{"compound": "orthorhombic Ga2Al2ZnPd3Sr2", "space_group": "I2_12_12_1", "method": "PET-OMat-S (machine-learned potential)", "polycrystalline shear wave velocity [km/s]": 1.663, "θ_D from the mean sound velocity [K]": 204.1}
{"compound": "orthorhombic Rh4LaSr2Sb3", "space_group": "C222", "system": "ruthenium at the rhodium position (site 1 of 3), 1/12 substitution", "method": "HSE", "N(E) within ~0.4 eV of E_F [states/eV per atom]": 0.430}